Calculated properties

compound	space group	case	functional	result
tetragonal BaFe2SnO6	P4/mmm	-	DFT-PBE	net moment 0.67 μB/atom
rhombohedral SrAl2NbO6	R32	-	DFT (r2SCAN)	volume 10.2 Å³/atom
In2PbP2	Cmcm	-1.6% uniaxial strain along [100]	PET-OMat-S (machine-learned potential)	volume 25.6 Å³/atom
orthorhombic TiNbO4	Cmmm	-	DFT (r2SCAN)	volume 11.1 Å³/atom